Formula & Case & Method & Remark & Result \\
\hline
GaAs:Zr (F-43m, [Zr] = 1.4×10²¹ cm⁻³, 6.25% of the Ga sublattice) & periodically repeated neutral dopants, lattice constants fixed at the undoped r2SCAN values, no SOC & LAK on r²SCAN geometries & not checked against measurements & magnetic moment per dopant atom 1 μ_B; local magnetic moment of Zr 0.54 μ_B; magnetic moment on the atoms neighboring Zr -0.06 μ_B \\
excess Co atom in non-crystalline Y$_2$O$_3$ & q = 0 e, averaged over the simulation cells & DD-PBE0 on r²SCAN geometries & not checked against measurements; a learned potential made the glass & E$_m$ for migration 10 Å away from the lowest-energy site 2.54 eV \\